Calculated properties

## ordered Rb<sub>0.5</sub>Li<sub>0.5</sub>HoO<sub>2</sub> (Cmcm)
r2SCAN results
remark: 4f levels left out
energy above hull: 0.0 meV/atom
density: 7.06 g/cm³

## K3VO3Se (R3c)
r²SCAN + SOC results
valence spin splitting: 0.00 meV
conduction spin splitting: 0.00 meV